Compound	Case	Theory	Remark	Result
a parallel bilayer of GaS in AbbA BccB stacking	at +4% biaxial strain, sites lettered from the bottom, anions in capitals	rev-vdW-DF2	not checked against measurements	interlayer spacing between the facing atomic planes 3.065 Å; electrostatic potential step (vacuum above minus below) -0.6 mV; interlayer shear mode of rigid layers 17.5 cm-1; interlayer breathing mode of rigid layers 30.6 cm-1; mean electrostatic potential at the upper layer's atoms minus the lower's -1.2 mV
pristine GaN(10-10)	ordered monolayer of the thiol C11H22S (R-SH → RS* + H*, R = undec-10-enyl, H* on a surface anion), 2.43 molecules per nm², 2 per cell	rev-vdW-DF2	this kind of calculation missed its lab check; such changes were mostly too negative	change in work function on coating (the step in the vacuum level, with no band bending) -0.70 eV